Computed values

hybrid DFT (HSE06) run on Ga_i near the a-HfO2/a-In3GaZn2O8 interface, 2.6 Å into the amorphous In3GaZn2O8 from interface 2, bonded to 4 O at charge +3 (remark: one site in one model; shallow levels aren't counted; includes a wider rearrangement of the stack) finished: only stable charge state within the gap of amorphous In3GaZn2O8 = 3 e